Calculated properties

LiMg2Pt (Fm-3m, No. 225), -1% isotropic strain within the (111) plane by TPSS → DOS near EF (about ±0.2 eV) 0.361 states/eV per atom, average vF 8.308 10⁵ m/s
FeSb (iron monoantimonide) (P6_3/mmc, No. 194) by LDA → DOS near EF (about ±0.2 eV) 1.053 states/eV per atom, average vF 2.759 10⁵ m/s, spin polarization near the Fermi level -46.62 %, largest single-site spin moment (m_max) 1.401 Bohr magnetons
ZrWMo2N4 (P2/m, No. 10), +1.5% uniaxial strain parallel to [010] by PBEsol → DOS near EF (about ±0.2 eV) 0.448 states/eV per atom, strain energy 2.962 meV per atom, uniaxial stress (+ tensile, − compressive) 5.991 GPa
LaInGe (P-6m2) by PBEsol+SOC → DOS near EF (about ±0.2 eV) 0.289 states/eV per atom, average vF 4.754 10⁵ m/s
Pd4GeHf (P-6m2, No. 187) by PBE → DOS near EF (about ±0.2 eV) 0.584 states/eV per atom
TaNbCN (P3m1, No. 156), 5 GPa by PBEsol → DOS near EF (about ±0.2 eV) 0.390 states/eV per atom, average vF 4.694 10⁵ m/s
Sc3V3Bi2 (Amm2, No. 38), 0.5 GPa by PBEsol (remark: doubtful) → DOS near EF (about ±0.2 eV) 1.177 states/eV per atom
W3MoC4 (Imm2, No. 44), -1.5% uniaxial strain parallel to [100] by PBEsol → DOS near EF (about ±0.2 eV) 0.160 states/eV per atom, strain energy 4.750 meV per atom, uniaxial stress (+ tensile, − compressive) -9.270 GPa
PtNiSi (F-43m, No. 216), 5 GPa by WC → DOS near EF (about ±0.2 eV) 0.579 states/eV per atom, average vF 6.927 10⁵ m/s
TiZrN2 (P4/mmm, No. 123), 4 GPa by PBE → DOS near EF (about ±0.2 eV) 0.417 states/eV per atom, average vF 7.310 10⁵ m/s
RuNiSi4 (R-3m) by PBE → DOS near EF (about ±0.2 eV) 0.353 states/eV per atom
TiN (titanium mononitride), +0.75% uniaxial strain parallel to [110] by r2SCAN → DOS near EF (about ±0.2 eV) 0.398 states/eV per atom, average vF 7.439 10⁵ m/s
NbTa3P4 (Pm, No. 6), +1.2% uniaxial strain parallel to [100] by PBE → DOS near EF (about ±0.2 eV) 0.421 states/eV per atom, strain energy 0.930 meV per atom, uniaxial stress (+ tensile, − compressive) 1.301 GPa
PbSnO2Se (I4mm, No. 107) by LDA → DOS near EF (about ±0.2 eV) 0.412 states/eV per atom
CdZrO2Se (P4/mmm, No. 123) by PBE → DOS near EF (about ±0.2 eV) 0.226 states/eV per atom
MgRuP2 (R3m, No. 160) by revPBE → DOS near EF (about ±0.2 eV) 0.873 states/eV per atom, average vF 3.353 10⁵ m/s